First-principles data

BaNa2SnS2Se2 (space group C2) was studied in PBEsol, where its volume equals 27.6 A^3/atom. ZrRhAuZn (space group I-4m2) was studied in PBEsol (remark: doubtful), where its 300 K lattice-scattering resistivity in the basal plane equals 37.20 μΩ cm, its c-axis resistivity due to electron-phonon scattering at 300 K equals 95.94 μΩ cm, its EPC constant λ equals 0.275 and its mean free path of electrons at 300 K equals 31.30 nm. Within HSE06, AlB2-type ScB2 (space group P6/mmm) (remark: without LO-TO splitting) is found to have a top zone-centre optical mode of 824 cm^-1. N3SO2F (space group Cc) (at 0.5 gigapascals) was studied in rVV10, where its volume equals 13.5 A^3/atom. Within PBEsol, TiCoCu (space group Cmcm) is found to have a cell length a of 3.027 Å, a b-axis length of 12.44 Å, a c-axis lattice parameter of 3.879 Å, a density ρ of 7.746 g/cc and an average nearest-neighbor distance of 2.469 Å. Hf4ON (space group Cmmm) was studied in rev-vdW-DF2, where its density of states within about 0.2 eV of the Fermi energy equals 0.401 states/eV per atom. Within PBEsol, ordered Mg0.8Zn0.2Se (space group R3m) is found to have a volume of 25.4 A^3/atom. VCr2 (space group I4/mmm) was studied in r²SCAN, where its density ρ equals 7.264 g/cc, its average nearest-neighbor distance equals 2.462 Å, its cell length a equals 2.862 Å, its c-axis lattice parameter equals 8.648 Å and its mean bond length between the Cr site and its 8 nearest neighbours equals 2.473 Å. wurtsalt ZnZrN2 (+1.5% equibiaxial strain in (0001)) was studied in r²SCAN, where its ε⊥ (normal to the (0001) plane) equals -0.781 %. HfIr2Ga (space group I4/mmm) (-2.4% equibiaxial strain in (001)) was studied in HSE06, where its softest optical mode frequency at q = 0 (negative if unstable) equals 127.3 cm^-1. Sr2AuN (space group R-3m) (at the lattice parameters of Ca2AuN) was studied in mTASK, where its calculated energy band gap equals 0.72 eV. Within PET-OMAD-S+D3(BJ) (machine-learned potential), MgHgZn2O4 (space group Pmm2) (remark: without LO-TO splitting) is found to have a top zone-centre optical mode of 561 cm^-1.